Calculated properties

[LDA] Al3PAsSb (space group P3m1): transverse sound velocity vt of the polycrystalline aggregate = 3.313 km/s, Debye temperature from elastic constants = 383.3 K
[GGA-PBEsol] TaAl (space group Cmmm): transverse sound velocity vt of the polycrystalline aggregate = 2.597 km/s, Debye temperature from elastic constants = 339.9 K
[PET-OMat-S (machine-learned potential)] ZnIn2S4 (space group Ama2): transverse sound velocity vt of the polycrystalline aggregate = 2.158 km/s, Debye temperature from elastic constants = 244.0 K
[PBE+U] hafnium germanate (HfGeO4) (space group Cmmm): transverse sound velocity vt of the polycrystalline aggregate = 3.760 km/s, Debye temperature from elastic constants = 555.0 K
[GGA-PBEsol] KMnBi (space group P4/nmm): transverse sound velocity vt of the polycrystalline aggregate = 1.581 km/s, Debye temperature from elastic constants = 169.0 K
[GGA-PBEsol] MoAl (space group Cmmm): transverse sound velocity vt of the polycrystalline aggregate = 3.546 km/s, Debye temperature from elastic constants = 478.0 K
[r²SCAN] Al3P2As (space group Imm2): transverse sound velocity vt of the polycrystalline aggregate = 4.176 km/s, Debye temperature from elastic constants = 498.5 K
[GGA-PBEsol] RhNiAl2 (space group C2/m): transverse sound velocity vt of the polycrystalline aggregate = 3.077 km/s, Debye temperature from elastic constants = 436.7 K